At the r2SCAN meta-GGA level, a substitutional strontium impurity at the lead site in tetragonal lead titanate (P4mm) shows a Bader charge of the Sr atom (defect charge 0) of 1.64 e.